DFT results

Task: estimate the BEEF-vdW result for C15 HfCo2.
Answer: spin moment of hafnium 0.19 Bohr magnetons and spin moment of cobalt 0.97 Bohr magnetons

Task: estimate the DFT (r2SCAN) result for CsCl-type HfCo.
Answer: spin moment of hafnium 0.18 Bohr magnetons and spin moment of cobalt 1.44 Bohr magnetons

Q: What does r²SCAN+D4 give for C14 HfMn2?
A: The spin moment of hafnium is 0.22 Bohr magnetons and the spin moment of manganese is 3.15 Bohr magnetons.

Task: estimate the optB86b-vdW result for C15 HfZn2 [Fd-3m].
Answer: spin moment of hafnium 0.36 Bohr magnetons